Computed values

We ran DFT (r2SCAN) on a neutral missing Pt atom (VPt) (site 2 of 3) in GaZn3Pt4Ca2 (space group P-4m2) (supercell size: 30 atoms, reference: pure elements) and found that its energy of formation is 1.67 eV.